{"compound": "ZrCa2N2", "space_group": "P-3m1", "method": "r2SCAN+rVV10", "K0 [GPa]": 89}
{"compound": "InPa", "space_group": "P4/mmm", "method": "LDA", "K0 [GPa]": 96}
{"compound": "PtTl2", "space_group": "I4/mcm", "method": "r²SCAN", "K0 [GPa]": 75}
{"compound": "AuLi6", "space_group": "Cmcm", "method": "PBEsol", "K0 [GPa]": 21}
{"compound": "CuLiGe", "space_group": "P-6m2", "method": "r²SCAN", "K0 [GPa]": 73}
{"compound": "TbZnSbO", "space_group": "P4/nmm", "method": "r²SCAN", "K0 [GPa]": 75}
{"compound": "Pb(OH)Cl", "space_group": "Pnma", "method": "r²SCAN", "K0 [GPa]": 33}
{"compound": "PbRhMg5", "space_group": "P4/mmm", "method": "r²SCAN", "K0 [GPa]": 55}
{"compound": "Ba4GeP4", "space_group": "P-43n", "method": "r2SCAN+rVV10", "K0 [GPa]": 45}
{"compound": "GaInTe", "space_group": "P3m1", "method": "r2SCAN+rVV10", "K0 [GPa]": 36}
{"compound": "PtSr8N4", "space_group": "R-3m", "method": "r2SCAN+rVV10", "K0 [GPa]": 37}
{"compound": "Cu3NiO9P2", "space_group": "P2_1/c", "method": "r2SCAN+U", "K0 [GPa]": 125}
{"compound": "LaAg8Al4", "space_group": "I4/mmm", "method": "r²SCAN", "K0 [GPa]": 97}
{"compound": "Hg2MgTe3", "space_group": "Cc", "method": "r²SCAN", "K0 [GPa]": 39}
{"compound": "Al2Nb3TiC2", "space_group": "P3m1", "method": "r²SCAN", "K0 [GPa]": 177}
{"compound": "ordered Mg1.5Hg0.5Pt", "space_group": "P4/mmm", "method": "r²SCAN", "K0 [GPa]": 87}
{"compound": "B2 AlCo", "space_group": "Pm-3m", "method": "r2SCAN+rVV10", "K0 [GPa]": 181, "lab value": "bulk modulus 162 GPa (CsCl type)"}
{"compound": "BiCuSe", "space_group": "Pmn21", "method": "r²SCAN", "K0 [GPa]": 71}
{"compound": "Sc4Sb3Te", "space_group": "Cmmm", "method": "r²SCAN", "K0 [GPa]": 70}
{"compound": "Hg2CsBr4", "space_group": "P1", "method": "r2SCAN+rVV10", "K0 [GPa]": 12}
{"compound": "MoMg3O6", "space_group": "R3", "method": "r²SCAN", "K0 [GPa]": 150}
{"compound": "Pd13Te3", "space_group": "Fd-3m", "method": "r²SCAN", "K0 [GPa]": 148}
{"compound": "CaSnN2", "space_group": "Pna21", "method": "r²SCAN", "K0 [GPa]": 102}
{"compound": "Ga4Ni2Er3", "space_group": "P-6", "method": "r²SCAN", "K0 [GPa]": 100}
{"compound": "Ti3CN2", "space_group": "C2/m", "method": "r²SCAN", "K0 [GPa]": 285}
{"compound": "ordered Mg0.5Zn0.5Ga", "space_group": "P4/mmm", "method": "r²SCAN", "K0 [GPa]": 64}
{"compound": "ReTi2B2", "space_group": "P4/mbm", "method": "r²SCAN", "K0 [GPa]": 263}
{"compound": "CdSc3N", "space_group": "Pm-3m", "method": "r²SCAN", "K0 [GPa]": 111}
{"compound": "Cd3Ba4Na", "space_group": "Pmmm", "method": "r²SCAN", "K0 [GPa]": 17}
{"compound": "ZrHfCN", "space_group": "R3m", "method": "r²SCAN", "K0 [GPa]": 255}
{"compound": "AlPtSc4", "space_group": "F-43m", "method": "r²SCAN", "K0 [GPa]": 85}
{"compound": "MnP-type ZrTe", "space_group": "Pnma", "method": "r2SCAN+rVV10", "K0 [GPa]": 95}